Calculated properties

TaAl (P4/mmm) by DFT (PBE) (remark: without LO-TO splitting) => highest zone-center phonon frequency 295 cm⁻¹